Calculated properties

crystal	space group	theory	remark	result
Co2NbSn	Fm-3m	r²SCAN	metallic, and in good metals electrons carry most of the heat	B/G ratio 2.20; speed of sound (longitudinal) 5.68 km/s; sound velocity vT (shear mode) 3.02 km/s; average sound velocity 3.37 km/s; Debye temp. 411 K; κL,min 1.1 W/(m K)
RbFr₂At₃	P3̄m1	r2SCAN+rVV10	-	calculated Eg 3.36 eV
LiHfO(PO4)	C2/c	r²SCAN	-	closest P–O contact distance 1.53 Å; closest Li–O contact distance 1.84 Å; closest Hf–O contact distance 2.00 Å
FeN₂Se₂	C2/m	r2SCAN+rVV10	-	450 nm reflectance 34 %; 550 nm reflectance 26 %; 633 nm reflectance 36 %; 650 nm reflectance 37 %
V₂O₃F₃	P1	r2SCAN+U shifted to the HSE06 gap	-	static refractive index n(0) 2.08; high-frequency dielectric constant 4.34; RI at 589 nm 2.22; Δn(λ → ∞) 0.309; birefringence value (Δn) at λ = 589 nm 0.375; direct absorption edge (α = 1 μm⁻¹) 2.66 eV
AgZrY₂	P4/mmm	r²SCAN	-	ε1 at 633 nm -6.5; absorptive part ε2 of the complex permittivity for 633 nm light 19
In₂ZnCu₄Mg	P4/mmm	r²SCAN	-	unscreened Drude plasma energy 7.76 eV; lowest principal unscreened plasma frequency 7.31 eV; lowest plasmon energy 12.55 eV; plasmonic FOM (−Re ε/Im ε) at 633 nm 0.25; αs (opaque sample) 28 %; light transmittance τv of a 10 nm layer 15 %
C9H11N3O3S2	P-1	HSE	-	calculated direct band gap 4.21 eV; calculated band gap in the presence of spin-orbit coupling 4.15 eV